According to PBEsol, orthorhombic ZrHfN2 in Pmmn, #59 has a formation energy from the elements of -1.91 eV atom⁻¹.